Crystal  Symmetry  Case  Method  Remark  Result
Au<sub>3</sub>O<sub>8</sub>C<sub>2</sub>  P2<sub>1</sub>/c  -  r²SCAN shifted to the HSE06 gap  -  refractive index at 589 nm 1.48
Co<sub>2</sub>ZrY<sub>2</sub>  P4/mbm  -  r2SCAN  -  mean spins by Hirshfeld partitioning (Co) 0.93 μB
amorphous Ti0.7Mg0.3O1.7 on 4H-SiC  -  -  r²SCAN with hybrid band edges  a learned potential made the glass; this method failed a lab check: barrier for electrons  electron barrier -0.282 eV
InAu<sub>2</sub>Ba  Pnma  -  r2SCAN  -  field gradient Vzz (Au) 28.4 ×10²¹ V/m²; field gradient's asymmetry (Au) 0.97
Cu<sub>2</sub>RhNi<sub>2</sub>  C2/m  -  r²SCAN+SOC  -  orbital moments (spins along [1 0 0.30], Ni) 0.062 μB; orbital moments (spins along [1 0 0.30], Rh) 0.061 μB; orbital moments (spins along b, Rh) 0.064 μB
La3IrAs  Cmcm  193Ir Mössbauer spectrum  r²SCAN+rVV10  -  quadrupole splitting (Ir) -1.51 mm/s; field gradient Vzz (Ir) -9.35 ×10²¹ V/m²; field gradient's asymmetry (Ir) 0.55
Mn<sub>3</sub>SiS<sub>2</sub>F<sub>6</sub>  C2  -  r²SCAN+U  -  net magnetic moment 0.0 μB per atom
t-zirconium dioxide  -  substitutional hafnium impurity at the zirconium site, growth conditions most conducive to defect formation  r²SCAN with HSE06 band edges  further charges may be stable  formation energy with Fermi level at valence band top (charge 0) 0.15 eV
CuIrSr<sub>2</sub>C  P4/mmm  -  r2SCAN  -  quadrupole coupling size (Ir) 1816 MHz; highest NQR line (Ir) 908 MHz
silver antimony sulfide  Pnma  -  r²SCAN+rVV10  -  mean on site force constant (Ag) 46 N/m; mean on site force constant (Sb) 121 N/m; mean on site force constant (S) 106 N/m
AuTa<sub>4</sub>SiC<sub>2</sub>  P-6m2  -  r2SCAN  -  field gradient Vzz (C) -0.06 ×10²¹ V/m²; field gradient's asymmetry (C) 0.00
AlYSe<sub>3</sub>  Ama2  -  r²SCAN+rVV10 and r²SCAN  -  hole polaron mass 1.5 m_e
Y2Pd3PtAl2  P3m1  -  r2SCAN  -  field gradient Vzz (Pt) 2.67 ×10²¹ V/m²; field gradient's asymmetry (Pt) 0.00
O<sub>2</sub>FeF<sub>6</sub>  P-1  -  r²SCAN+rVV10  -  nearest neighbours (O–O) 1.14 Å; nearest neighbours (Fe–F) 1.73 Å
Ir<sub>2</sub>CaK<sub>3</sub>O<sub>9</sub>  P6<sub>3</sub>/mmc  -  r2SCAN  -  quadrupole coupling size (Ir) 162 MHz; highest NQR line (Ir) 80.9 MHz
pre-perovskite PTO  -  titanium-on-lead antisite, growth conditions most conducive to defect formation  r²SCAN with HSE06 band edges  further charges may be stable  formation energy with Fermi level in mid gap 0.41 eV